Within B1WC, lithium-site lead (6-fold site) in Cs2Li3At5 [C2/m] (1/9 substitution) is found to have a calculated maximum gap around the Fermi energy of 2.401 eV, a calculated energy of the lowest unoccupied state relative to the highest occupied state of 1.470 eV, a net spin magnetisation per cell of 1 Bohr magnetons and a largest on-site spin moment of 0.302 Bohr magnetons.

Gallium-site silicon (site 2 of 3) in La2CuGa4Al3 [C222] (1/12 substitution) was studied in r²SCAN+SOC, where its energy of substitution equals 0.61 eV.

Ag2HgSnS2Se2 [C2] was studied in evGW0@r²SCAN, where its calculated maximum gap around the Fermi energy equals 0.386 eV and its calculated energy of the lowest unoccupied state relative to the highest occupied state equals 0.386 eV.

A neutral O vacancy (3-fold site) in a sheet of AgSeO3 (20-atom cell) was studied in DFT (PBEsol), where its average DOS within approximately ±0.4 eV of the Fermi level equals 0.358 states/eV per atom.

The (11-20) face of MgHgZn2S4 [R3m] (7.8 Å thick layer) was studied in HSE06 hybrid DFT, where its mean nearest-neighbor separation equals 2.339 angstrom, its z_max − z_min of the slab's atomic positions equals 6.545 angstrom and its shortest interatomic distance d_min equals 2.252 angstrom.

RhNi3Se8 [P-3m1] was studied in HSE06+D3(BJ), where its average DOS within approximately ±0.4 eV of the Fermi level equals 0.216 states/eV per atom.

Within HSE06 hybrid DFT, the (001) face of HfGaAl [P4/nmm] (14.0 Å thick layer) (remark: doubtful: it includes the strain energy of another functional's geometry) is found to have an E_surf of 1.62 J/m^2.

Sc4Y4As4Bi3Sb [R3m] was studied in HSE06 hybrid DFT, where its heat of formation equals -1.36 eV per atom.